zirconium disilicide (ZrSi₂) [Cmcm], Cr at an interstitial site (Crᵢ) by r²SCAN -> Bader charge of Cr -0.13 e, magnetic moment of Cr 0 μB, relaxation volume 13.8 Å³, shortest Cr-Si distance 2.24 Å, shortest Cr-Zr distance 2.87 Å
tetragonal (P42/nmc) phase of Hf₀.₅Zr₀.₅O₂ doped with Ba on 6.25% of cation sites, with 3.12% of the O sites vacant for charge compensation, εxx = εyy = +2% referred to the polar phase's (001) plane, this phase's own lowest-energy orientation, one SQS realization, Hf₁₅Zr₁₅Ba₂O₆₂ by r²SCAN+rVV10 (remark: this method missed its lab check; the tetragonal cell is distorted, and is tetragonal only on average) -> energy relative to the polar Pca21 film 5.4 meV per formula unit
added hydrogen atom in amorphous Ru₇₀Ta₃₀, ensemble average over cells, no zero-point contribution by r²SCAN (remark: this method missed its lab check on diffusion barriers; for H in metallic glasses such barriers are mostly above the measured ones; a learned potential made the glass) -> activation energy of permeation (per atom, from H2 gas) 0.37 eV, activation energy of diffusion 0.56 eV
[Rh(H₂O)₆]³⁺ + NH₂OH ⇌ [Rh(NH₂OH)(H₂O)₅]³⁺ + H₂O in water, ligand, in any protonation state: hydroxylamine by ωB97M-V/C-PCM//B3LYP-D4 with no outer waters (remark: the same calculation in ωB97M-V/SMD missed its lab check) -> log10 of the binding constant at 25 °C 13.7
reaction of Ir(CH₂CHCH₂)₃(g) with 3/2 CH₃OH(g) to give Ir(s), 3 CH₃CHCH₂(g) and 3/2 HCHO(g) by r²SCAN+rVV10//rev-vdW-DF2 (remark: this method missed its lab check, putting depositions too far uphill) -> electronic reaction energy -0.32 eV, reaction free energy with each gas at 1 bar (200 °C) -2.30 eV, reaction free energy with each gas at 1 bar (300 °C) -2.67 eV, reaction free energy with each gas at 1 bar (400 °C) -3.03 eV
diamond (carbon), Re at a substitutional site (ReC), charge 0, spin 1/2, about D2d symmetry, nucleus: C with 3 C at 1.51 Å and 1 Re at 1.85 Å, 1.85 Å from the atom with the most spin, mean of 4 alike by r²SCAN on HSE06 geometries -> net spin on the atom (in its Voronoi cell) 0.017 electrons
reaction AlH2(acac)* → AlH(acac)* + H* on Al-terminated NiAl(100), acac: acetylacetonate by optB88-vdW//rev-vdW-DF2 (remark: the same calculation in rev-vdW-DF2 missed its lab check; a bond is so stretched that an adsorbate may be little more than its pieces) -> activation barrier from the adsorbed reactant 0.32 eV
C on Se's site beside C on Se's site in the same plane in free-standing monolayer 2H-WSe₂ by dielectric-dependent range-separated hybrid r²SCAN (remark: a charge is only barely stable; such values missed their lab check) -> transition level above valence band (+1/0) 0.06 eV, transition level below conduction band (+1/0) 2.52 eV, transition level relative to the vacuum level (+1/0) -5.71 eV, transition level above valence band (-1/-2) 2.50 eV, transition level below conduction band (-1/-2) 0.08 eV, transition level relative to the vacuum level (-1/-2) -3.27 eV
Rh(111) slab, initially bare, with S surface coverage of 1.3 atoms per square nanometre, removal of one surface atom as Rh(g), lateral cell area of 0.75 nm² by rev-vdW-DF2//r²SCAN+rVV10 (remark: not checked against measurements; an upper bound; its electronic state is in doubt; r2SCAN+rVV10's magnetism here may be an artefact) -> removal energy (at the easiest site found, with any ligands taken from the surface) 7.76 eV
free-standing (1̄11) slab of monoclinic (P21/c) ZrO₂ with 6 cation layers, with 2 H2O taken up on each face, doped with 1 La for Zr and 1 interstitial H per 44 Å² cell, dopants in the middle layers by r²SCAN+rVV10 (remark: not checked against measurements) -> mean effective coordination number of La 6.8, mean bond length of La 2.371 Å, mean Bader charge of La 2.15 e, shortest distance from La to H 2.88 Å, mean change in the bond vectors far from the dopants 0.05 Å
interstitial O near the interface of HfO2 on Si(001), 0.9 Å into the amorphous HfO2 from interface 2, the lower (001) face of Si against HfO2, bonded to 1 Hf + 1 Si at charge 0, bonded to 1 Hf + 1 Si at charge -2 by HSE06 (remark: one site in one model; one charge is only metastable; its rebonding leaves an atom further out short of a bond; the defect moves or rebonds away from this site; this method missed its lab check) -> transition level above valence band of Si (0/-1) 3.29 eV, transition level below conduction band of Si (0/-1) -2.16 eV, transition level above valence band of amorphous HfO2 (0/-1) 6.13 eV, transition level below conduction band of amorphous HfO2 (0/-1) -0.57 eV
Zn_Al at the (211) twin boundary in θ-CuAl₂, on the Al site under the strongest compression, 1 solute/0.74 nm² by r²SCAN (remark: not checked against measurements) -> segregation energy from a substitutional site in bulk CuAl2 (negative if bound) -0.21 eV
the reaction CCCC* → 2 C2* on Sc/Si-terminated ScSi(010) (axes c < a < b) by optB88-vdW//rev-vdW-DF2 (remark: the same calculation in rev-vdW-DF2 missed its lab check) -> activation barrier from the adsorbed reactant 0.87 eV
amorphous InGaZnO4, In atom (bonded to 5 O and 1 H; to 6 O without the defect; 2.35 Å from the defect) at an O vacancy with one H 3.4 Å away (charge -1; as H on metal; the missing O was bonded to 3 In and 1 Ga; the metals nearest to the vacant site are Ga at 1.5 Å, Zn at 1.9 Å, Ga at 2.2 Å, Zn at 3.2 Å and Ga at 3.3 Å) by r²SCAN (remark: not checked against measurements; a learned potential made the glass; metals trap two of the electrons, and in HSE06 such forms are almost never as stable as charge +1; without the cell's charged background, about 0.2 eV higher per unit of positive charge; with the core hole its sign may differ) -> initial-state In 1s binding-energy shift (relative to its element's mean in the defect-free film) 0.62 eV, initial-state In 1s binding-energy shift (relative to the same atom without the defect) 0.20 eV
germanium (Ge), defect pair of a vacancy and In at a substitutional site (VGe–InGe), at the measured lattice, charge -2, spin 1/2, about C2h symmetry, nucleus: Ge with 4 Ge at 2.44 to 2.45 Å, 4.13 Å from the atom with the most spin, mean of 4 alike, the lower in isotropic coupling's size of 2 such by DD-PBE0 on HSE06 geometries (remark: probably depends on the cell's size; sensitive to the k-mesh) -> net spin on the atom (in its Voronoi cell) 0.019 electrons
molybdenum monocarbide (MoC) [P6̄m2], Ca replacing Mo (CaMo), rich limits from the elemental reference phases or the onset of spontaneous vacancy formation, neglecting secondary compound phases by r²SCAN (remark: not checked against measurements) -> solution energy (Mo-rich, Ca from bulk Ca) 5.17 eV, solution energy (C-rich, Ca from bulk Ca) 4.74 eV